Ca2HfO4 in Pbca, No. 61 by r2SCAN+U, scaled to measurement => Mn²⁺ emission energy (r2SCAN+U) 2.05 eV
LiMg6CrO8 in P4/mmm by HSE06 => maximum on-site magnetic moment 2.42 Bohr magnetons, magnetization 0.00 T, E(lowest non-FM order) − E(FM) -38 meV per magnetic atom
Na2Sn2Ge2O7 in P-3, No. 147 by the study of doping limits (r2SCAN, against HSE06's band edges) => n-type pinning energy below the CBM 0.08 eV
Mg3MoO6 in R3, No. 146, Co_i by r2SCAN => E_bind (single Co interstitial) -1.64 eV, V(host + one Co atom) − V(host) 8.5 Å^3, change in total magnetic moment of the cell on adding one Co atom 1 Bohr magnetons
KCdCl3 in Pnma, No. 62 by r2SCAN => volume per atom 25.9 Å³/atom
Al2Ti7O15 in C2/m by r2SCAN => bulk elastic modulus 215 GPa
α-Y2TiO5 by r2SCAN => STH level depth 1.92 eV, hole self-trapping energy 0.648 eV
Ba12CaAu7 in R-3 by r2SCAN => volume per atom 46.8 Å³/atom
ZrVO4 in P2/c by HSE06 => calculated direct band gap 2.60 eV
La2NiBi in Pnma by r2SCAN => ΔE_f -0.79 eV/atom
Lu2S3 in Fddd, No. 70, (100) slab by r2SCAN => surface formation energy 0.59 J/m²
ScTa63N64 in Fm-3m by r2SCAN => volume per atom 10.7 Å³/atom
SrRuO3 in Pnma, (100) surface, slab: large by r2SCAN => E_ad of H using r²SCAN -0.967 eV
AgMg2InSe4 in Cm by an optimally tuned hybrid (PBE-based, with a spin-orbit correction) => calculated optimally tuned hybrid-functional separation between the lowest direct gap and the fundamental gap 0.00 eV
La3NiPt in R3, No. 146, (11-20) slab, without spin polarization by r2SCAN => surface formation energy 0.81 J/m²
TcSi7O16 in P1, No. 1 by r2SCAN0 => calculated electronic band gap 4.19 eV
Tb2CuGe3 in Fmmm, No. 69 by r2SCAN (remark: 4f moments left out) => net magnetization 0.00 Bohr magnetons per atom
CrTe8Se7O32 in P1 by r2SCAN => ρ_calc 4.71 g/cm³, E_hull (compound itself excluded from the hull) 41 meV atom⁻¹, atomization energy per atom 3.67 eV/atom
Ba2Pd3 in Cmce, No. 64 by r2SCAN => shear modulus μ 18 GPa, elastic modulus 49 GPa
Ag2HgGeTeS3 in Cm, No. 8 by HSE06 => calculated direct band gap 0.90 eV, calculated E_g^SOC 0.83 eV, ρ_calc 5.84 g/cm³, E_hull (compound itself excluded from the hull) 41 meV atom⁻¹
Er2Tl3In3 in Pmmm, No. 47 by r2SCAN+rVV10 => ρ_calc 10.94 g/cm³, E_hull (compound itself excluded from the hull) 15 meV atom⁻¹, density of states at the Fermi level 0.46 per eV per atom
LiGe2Te3 in C2/m, No. 12 by HSE06 => calculated electronic band gap 0.83 eV
Ag2BeSnTe4 in I-4, No. 82, V_Te^{0} by r2SCAN+rVV10 => M_tot(with vacancy) − M_tot(pristine) 0.00 Bohr magnetons
Y7Ni4SbF32 in Cm, No. 8 by r2SCAN+U => volume per atom 13.0 Å³/atom
LaPd2Ga in Pnma, No. 62, (001) slab by PBEsol => surface formation energy 1.22 J/m²
LaCdO in P4/nmm, No. 129 by r2SCAN => volume per atom 23.4 Å³/atom
MnFe4Si3 in Amm2, No. 38, (100) slab, slab: large by RPBE => RPBE-calculated adsorption energy E_ads for COOH -0.84 eV, RPBE-calculated adsorption energy E_ads for HCOO -1.68 eV, COOH adsorption energy minus HCOO adsorption energy using the RPBE functional 0.845 eV
LaIn4 in Imma, No. 74 by r2SCAN => ΔE_f -0.48 eV/atom
Ag2HgSiSe3S in Cm, No. 8 by HSE06 => calculated direct band gap 1.18 eV, calculated E_g^SOC 1.01 eV, ρ_calc 5.90 g/cm³, E_hull (compound itself excluded from the hull) 31 meV atom⁻¹
SrLa4Si3O13 in P63, No. 173 by an optimally tuned hybrid (PBE-based) => tuned short-range Fock exchange fraction α 25.1 %, spatial spread of the Wannier orbital on which the hybrid functional is tuned 1.24 Å²
Cu2CdGeTeSe3 in Cm, No. 8, (100) slab by r2SCAN+rVV10 (remark: may be polar) => surface formation energy 0.57 J/m²
Dy5Tl3 in P63/mcm, No. 193, (11-22) slab by r2SCAN => surface formation energy 1.02 J/m²